Computed values

| Compound | Symmetry | Case | Method | Result |
|---|---|---|---|---|
| YCuAs2 | P4/nmm | (102) surface, ending in CuAs over Y | r2SCAN meta-GGA | surface relaxation Δz of the outer Cu atoms (relative to the slab center, outward positive) -0.36 Å; surface relaxation Δz of the outer As atoms (relative to the slab center, outward positive) 0.02 Å |
| ScFe6Ge6 | P6/mmm | (0001) surface, ending in half a plane of Ge over Ge | r2SCAN meta-GGA | surface relaxation Δz of the outer Ge atoms (relative to the slab center, outward positive) 0.10 Å |
| lanthanum copper nitride La3CuN3 | P4/mmm | (100)-oriented surface, a half-occupied layer of La2N termination above LaCuN2 | r2SCAN meta-GGA | surface relaxation Δz of the outer La atoms (relative to the slab center, outward positive) -0.22 Å; surface relaxation Δz of the outer N atoms (relative to the slab center, outward positive) -0.41 Å |
| Ca3Ag2In4 | C2/m | (20-1) surface, ending in half a plane of Ca over Ag | r2SCAN meta-GGA | surface relaxation Δz of the outer Ca atoms (relative to the slab center, outward positive) -0.12 Å |